DFT results

Within hybrid DFT (HSE06), Co3Fe6Ge2Si (space group C2/m) is found to have a volume per atom of 12.6 Å3/atom.

Within r²SCAN+D3(BJ), C2CuN3 (space group Cmcm) ((010) in-plane biaxial strain of +1%) is found to have a volume per atom of 13.0 Å3/atom.

Within MACE-MPA-0 (machine-learned potential), AuBaNaSeTe (space group P2) (-0.8% axial strain in the [010] direction) is found to have a volume per atom of 33.9 Å3/atom.

Within rSCAN, Cu2MgRh (space group I-4m2) is found to have a volume per atom of 13.3 Å3/atom.

Ag2CdO4 (space group I4_1/a) was studied in SevenNet-0 (machine-learned potential), where its volume per atom equals 12.9 Å3/atom.

Within DFT (PBEsol), CuIrTi (space group Cmcm) is found to have a volume per atom of 13.7 Å3/atom.

Within DFT (PBEsol), N2Zr3 (space group R-3c) is found to have a volume per atom of 14.1 Å3/atom.

Within GAM, LaRhGe3 (space group Fmm2) is found to have a volume per atom of 20.2 Å3/atom.